diamond cubic Si (Fd-3m), Cu on Si's site, charge -2, spin 1/2, about Cs symmetry, nucleus: Si with 4 Si at 2.36 to 2.37 Å, 3.94 Å from the atom with the most spin, mean of 2 alike by HSE06 (remark: the isotropic part lacks core polarization) -> weakest principal silicon-29 hyperfine coupling -18.1 MHz, ²⁹Si A-tensor principal component of second-largest magnitude -18.6 MHz, ²⁹Si principal hyperfine coupling constant of largest magnitude -29.0 MHz